Computed values

Calculations on Lu6CoBi2 in P-62m with PBEsol yield a calculated band gap of 0.00 eV. With TASK, we obtain for sodium cadmium orthophosphate (NaCdPO4) in Pnma a calculated band gap of 5.28 eV. With HSE06, we obtain for W3As2O12 in P21/c a calculated band gap of 4.77 eV. Calculations on Ruddlesden–Popper Ba3Sn2O7 with HSE06 yield a calculated band gap of 3.63 eV. Calculations on ZnGaAsS in R3m with HSE06 yield a calculated band gap of 0.89 eV. With HSE06, we obtain for Zn2TeO5 in C2/c a calculated band gap of 3.11 eV. Calculations on KV3O7 in Pmmn with HSE06 yield a calculated band gap of 1.57 eV. Calculations on calcite-type scandium orthoborate in R-3c with an optimally tuned hybrid yield a calculated band gap of 7.67 eV. With r2SCAN, we obtain for MgRuSn2 in Cmcm a calculated band gap of 0.00 eV. Calculations on Nd3BiO6 in R-3 with HSE06 (remark: 4f levels left out) yield a calculated band gap of 3.81 eV. With rev-vdW-DF2, we obtain for YCBr in C2/m a calculated band gap of 0.00 eV. Measurements on it find a band gap of 0 eV (a metal, no gap). With HSE06, we obtain for ordered Ga0.25Al1.75O3 in R-3 a calculated band gap of 7.47 eV.